{"compound": "AgZnInTe2Se", "space_group": "P1", "method": "PET-OMAD-S (machine-learned potential)", "shear modulus (Hill average) [GPa]": 16.59, "Young's modulus (Hill average) [GPa]": 44.46, "highest zone-centre vibration of the computed cell [cm⁻¹]": 217.3, "energy of mixing from AgZnInTe3 and AgZnInSe3 in the Cm structure [meV/atom]": 5.173, "Poisson's ratio (Hill average)": 0.340, "longitudinal speed of sound in a polycrystal [km/s]": 3.414}
{"compound": "L12 CrPt3", "method": "LAK", "density of states within about 0.2 eV of the Fermi level [states/eV per atom]": 1.322, "spin polarisation near the Fermi level [%]": 49.14, "largest spin moment on one atom [μB]": 3.266, "measured": "ordered moment 2.22 μB (for Cr, 300 K, ordered alloy)"}
{"compound": "ordered In0.5Al0.25Ga0.25S", "space_group": "#121", "method": "SevenNet-l3i5 (machine-learned potential)", "lowest optical phonon at the zone centre (negative if imaginary) [cm⁻¹]": 16.12}
{"compound": "Nb2Pt", "space_group": "#140", "method": "PET-OMat-S (machine-learned potential)", "remark": "without LO-TO splitting", "highest zone-center phonon frequency [cm-1]": 254}